Task: estimate the r2SCAN result for an O vacancy holding two H in amorphous In-Ga-Zn oxide (In:Ga:Zn = 2:3:1) (averaged over sites) (remark: a learned potential made the glass; not checked against measurements; the RPA puts such levels lower in energy).
Answer: transition level ε(2+/0) measured down from the CBM -0.68 eV and (+2/0) charge transition level below the conduction band minimum, after any downhill hop in each charge state -0.65 eV

Q: What does r²SCAN+rVV10 give for 5-atom Ta cluster on the Cu(111) surface (most stable configuration found, no reaction with the surface) (remark: this method missed its lab check; rests on an intact structure that is metastable against reacting with the surface)?
A: The fragmentation energy, N → 3 + 2 atoms, both fragments adsorbed is 3.34 eV.

Task: estimate the harmonic transition-state theory on r²SCAN+rVV10//rev-vdW-DF2 result for on Ru(10-15), the step Ru(cyclo-C(CH2CH2)CHCHCHCHCH)(CH2CHCHCH2)(a) → Ru(CH2CHCHCH2)(a) + cyclo-C(CH2CH2)CHCHCHCHCH(a) (remark: the same calculation in rev-vdW-DF2 missed its lab check on barriers; a bond is so stretched that an adsorbate may be little more than its pieces; the barrier may be too low, as DFT didn't follow the whole path).
Answer: log10 k_fwd (s⁻¹) at 200 °C 10.5, log10 k_fwd (s⁻¹) at 300 °C 10.9 and log10 k_fwd (s⁻¹) at 400 °C 11.2

Task: estimate the LAK on r²SCAN geometries result for a Zn atom (bonded to 4 O and 1 H; to 4 O without the defect; 1.74 Å from the defect) at interstitial H (charge -1; as H on metal; nearest metals Ga at 1.7 Å, Zn at 1.7 Å, Ga at 2.5 Å, Zn at 2.7 Å and Ga at 3.0 Å) in a-InGaZnO (In:Ga:Zn = 1:2:1) (remark: such values missed their lab check; a learned potential made the glass; usually not the lowest form at this charge; includes a lasting rearrangement of the glass; the sign means little, as η is near 1).
Answer: ⁶⁷Zn quadrupolar coupling constant C_Q 11.4 MHz